Calculated properties

Calculations on the (010) surface plane of Ga₂AlPAs₂ (No. 44) (11.9 Å film) with DFT (PBEsol) yield a conduction band minimum below the vacuum level of 4.32 eV.